DFT results

When MnFe3Ga4 in P4/mmm, #123 (cell parameters taken from MnFe3Al4) is calculated with PBEsol, the net magnetic moment μ is 0.46 μB per atom.